According to r2SCAN+rVV10, a gain peak (mostly the symmetric N-H stretch of weakly hydrogen-bonded NH2 bonded to Si) in the infrared difference spectrum (after less before, reacting groups only, field normal to the surface, 20 cm-1 line width) of the step N-H* + SiMe3Cl → N-SiMe3* + HCl on β-phase Si$_{3}$N$_{4}$ (0001) surface with areal densities of 6.0 NH$_{2}$/nm² and 6.0 NH/nm² (1.5 nm² per periodic cell) (remark: not checked against measurements; the product may have lower forms) has an IR intensity gain per cell, expressed as a single line of equal peak height of 1.3 km/mol.

According to r2SCAN+rVV10, a gain peak (mostly the antisymmetric C-H stretch of CH3 bonded to Si) in the infrared difference spectrum (after less before, reacting groups only, field normal to the surface, 20 cm-1 line width) of the step SiH3CH3(g) → SiH2CH3* + H* (at the two atoms of one dimer (bare Si and bare Ge)) on clean 2×1-reconstructed Si(001) surface (2.4 nm² per periodic cell) (remark: not checked against measurements; this method's intensities are noisy on Si and Ge, and weak ones by twofold or more; the product may have lower forms) has an IR intensity gain per cell, expressed as a single line of equal peak height of 1.5 km/mol.

At the r2SCAN+rVV10 level, a gain peak (mostly the O-H stretch of hydrogen-bonded OH bonded to two Al; the highest in wavenumber of 3 such) in the infrared difference spectrum (after less before, reacting groups only, field normal to the surface, 20 cm-1 line width) of the step O-H* + MoF6 → O-MoF5* + HF on hydroxylated α-Al$_{2}$O$_{3}$(0001) (15.3 bridging OH/nm²) (1.4 nm² per periodic cell) (remark: not checked against measurements; the product may have lower forms) shows an IR intensity gain per cell, expressed as a single line of equal peak height of 73 km/mol.

According to r2SCAN+rVV10, a gain peak (mostly the symmetric N-H stretch of NH2 bonded to Hf) in the infrared difference spectrum (after less before, reacting groups only, field normal to the surface, 20 cm-1 line width) of the step O-HfCl3* + NH3 → O-HfCl2(NH2)* + HCl (earlier: HfCl4 binds at O-H and loses Cl as HCl) on α-cristobalite SiO$_{2}$(101) with a single-silanol density of 4.9 nm⁻² (1.6 nm² per periodic cell) (remark: not checked against measurements; the product may have lower forms) has an IR intensity gain per cell, expressed as a single line of equal peak height of 1.6 km/mol.

At the r2SCAN+rVV10 level, a gain peak (mostly the bend of OH bonded to two Hf and Mo; the higher in wavenumber of 2 such) in the infrared difference spectrum (after less before, reacting groups only, field normal to the surface, 20 cm-1 line width) of the step Mo(CO)6 → Mo(CO)5* + CO on hydroxylated monoclinic HfO$_{2}$($\bar{1}$11) slab carrying 2.3 bridging and 2.3 terminal OH groups per square nanometer (1.3 nm² per periodic cell) (remark: not checked against measurements; the product may have lower forms) shows an IR intensity gain per cell, expressed as a single line of equal peak height of 15 km/mol.

At the r2SCAN+rVV10 level, a gain peak (mostly the N-H stretch of weakly hydrogen-bonded NH2 bonded to Al and N) in the infrared difference spectrum (after less before, reacting groups only, field normal to the surface, 20 cm-1 line width) of the step N2H4(g) → N2H3* + H* (at two bonded surface atoms (bare Al and bare N)) on clean AlN(10-10) (1.2 nm² per periodic cell) (remark: not checked against measurements; the product may have lower forms) shows an IR intensity gain per cell, expressed as a single line of equal peak height of 11 km/mol.

According to r2SCAN+rVV10, a gain peak (mostly the Si-H stretch of SiH3 bonded to Si) in the infrared difference spectrum (after less before, reacting groups only, field normal to the surface, 20 cm-1 line width) of the step SiH4(g) → SiH3* + H* (at an atom of a step's edge and the lower terrace's nearest (bare Si and bare C); with very narrow terraces) on otherwise H-covered 4H-SiC(000-1) with bilayer steps (2.6 nm² cell) (remark: not checked against measurements; the product may have lower forms) has an IR intensity gain per cell, expressed as a single line of equal peak height of 51 km/mol.